At the transition-state theory on HSE06-D3(BJ)//r²SCAN+rVV10 level, the etch step (*NH)SiF3 + H2O(g) → *NH2 + SiF3(OH)(g) (H2O breaking the last Si-N back bond) on hydroxylated (101) face of α-cristobalite (SiO2) bearing 4.9 Q³ silanols per nm² (1.63 nm² slab model) (remark: r2SCAN+rVV10 missed its lab check on barriers; the reference surface relaxed to a lower form) shows a log10 of the rate of crossing the barrier in s⁻¹ (from the gas at 1 Torr, per free site, 25 °C) of -10.6, a log10 of the rate of crossing the barrier in s⁻¹ (from the gas at 1 Torr, per free site, 250 °C) of -5.4 and a log10 of the rate of crossing the barrier in s⁻¹ (from the gas at 1 Torr, per free site, 600 °C) of -2.5.